Calculated properties

[transition-state theory on rev-vdW-DF2//r2SCAN+rVV10 (no better than guessing on published processes)] bare Mo(110) as against amorphous SiO₂ with 4.1 × 10¹⁴ OH/cm², initial uptake of Mo(CO)6 after the inhibitor (dimethylamino)trimethylsilane (100 Pa; a full layer wherever it stays), gas-phase precursor at a pressure of 10 Pa (remark: this method missed its lab check on sticking probabilities; first steps on ideal surfaces, not a film's selectivity; one patch of a glass that a learned potential made; the slab has a lower form; this approach missed its lab check on selectivity; uptake on Mo(110) is rough; uptake on SiO2 is rough): log10 of the ratio of the uptake rate on Mo(110) to that on SiO₂ at 150 °C = 14.3, log10 of the ratio of the uptake rate on Mo(110) to that on SiO₂ at 250 °C = 11.3